Computed values

PBEsol predicts that a neutral S-site vacancy (next to 2 Cd and 2 Zn) in ordered Cd₀.₇₅Zn₀.₂₅S (Amm2, orthorhombic) (32-atom cell, μ_i = μ_i(pure element)) has a defect formation energy of 3.05 eV.
rev-vdW-DF2 predicts that the (110) surface of LaPt intermetallic (Fm3̄m, cubic) (16.8 Å thick film) has a density of states within about 0.2 eV of the Fermi level of 0.596 states/eV per atom.